ZrO2 (Pca21), carbon in an interstitial position, using elemental reference phases for the atomic chemical potentials / rev-vdW-DF2 with HSE06 band edges (remark: a lower state may be missing; not checked against measurements) / formation energy with Fermi level in mid gap 4.86 eV / most stable charge with Fermi level in mid gap 2 e
beta-Si3N4, silicon-site platinum, using elemental reference phases for the atomic chemical potentials / r²SCAN with HSE06 band edges (remark: not checked against measurements) / formation energy with Fermi level in mid gap 8.37 eV / most stable charge with Fermi level in mid gap -1 e